GaAlAsSb (space group P$\bar{4}$m2), neutral Al vacancy (VAl) (next to 4 As), 32-atom supercell, elemental reference states
functional: PET-OMat-S (machine-learned potential)
E$_{form}$: 3.19 eV

In$_3$BiTe$_4$ (indium bismuth telluride) (space group I4/mmm), neutral antisite Bi on the Te sublattice (BiTe) (next to 1 Bi and 5 In), 32-atom supercell, elemental reference states
functional: SG4
remark: doubtful: it includes the strain energy of another functional's geometry
E$_{form}$: 0.53 eV

MgZn2S2Se (space group Cm), neutral S-on-Se antisite, 36-atom cell, from the pure elements
functional: r2SCAN
E$_{form}$: -0.31 eV

W<sub>2</sub>NbTiN<sub>4</sub> (space group Pmm2, no. 25), neutral v<sub>W</sub> defect (site 1 of 2), 32-atom cell, μ<sub>i</sub> = μ<sub>i</sub>(pure element)
functional: LDA
remark: doubtful: it includes the strain energy of another functional's geometry
E$_{form}$: 0.91 eV

TaCl$_3$Br (space group Immm), neutral Br vacancy (VBr), 30-atom supercell, elemental reference states
functional: HSE06+D3(BJ)
remark: doubtful: it includes the strain energy of another functional's geometry
E$_{form}$: 4.16 eV

Cd$_3$Zn$_5$S$_5$Se$_3$ (space group Cm), neutral antisite Cd on the Zn sublattice (CdZn) (site 3 of 5), 32-atom supercell, elemental reference states
functional: r2SCAN+D3(BJ)-ATM
E$_{form}$: 0.33 eV

Pt$_2$Au$_2$Cu$_3$ intermetallic (space group P$\bar{1}$), neutral antisite Pt on the Au sublattice (PtAu), 28-atom supercell, elemental reference states
functional: r2SCAN
E$_{form}$: -0.19 eV

YRu6P4 (space group P-6m2), neutral Ru vacancy (11-fold site), 33-atom cell, from the pure elements
functional: MS0
remark: doubtful: it includes the strain energy of another functional's geometry
E$_{form}$: 1.97 eV